Simulation summary

optPBE-vdW predicts that Ga2YLa (No. 123) (remark: doubtful: it includes the strain energy of another functional's geometry) has an E_form of -0.6 eV atom⁻¹.
HISS predicts that the (100) surface of KHSe3 (P-1) (18.9 Å film) has a CBM depth below vacuum of 3.5 eV.
MS-B86bl gives Cd7Se5Te2 (R3m) a calculated maximum bandgap in the neighbourhood of the Fermi energy of 0.354 eV and a calculated HOMO-LUMO energy gap ΔEHL of 0.354 eV.
DFT (r2SCAN) gives the (110) surface of Ca4AuZn (P4/mmm) (10.3 Å film) (remark: doubtful) a DOS within ~0.2 eV of EF of 0.919 states/eV per atom.